{"formula": "tetragonal (P42/nmc) ZrO2 with Ca on 6.25% of the cation sites and compensating vacancies on 3.12% of the O sites", "case": "clamped to the polar phase's (001) plane at -2% biaxial strain, in its own lowest orientation, one quasi-random Zr30Ca2O62 cell", "xc": "DFT-PBEsol", "remark": "the same calculation in r2SCAN+rVV10 missed its lab check; the monoclinic phase is strongly distorted", "energy difference ΔE w.r.t. the monoclinic (m) film [meV per formula unit]": -21.4}
{"formula": "tetragonal (P42/nmc) ZrO2 with Al on 12.5% of the cation sites and compensating vacancies on 3.12% of the O sites", "case": "clamped to the polar phase's (001) plane at +2% biaxial strain, in its own lowest orientation, one quasi-random Zr28Al4O62 cell", "xc": "DFT (LDA)", "remark": "the same calculation in r2SCAN+rVV10 missed its lab check; the tetragonal cell is distorted, and is tetragonal only on average", "energy difference ΔE w.r.t. the monoclinic (m) film [meV per formula unit]": 24.8}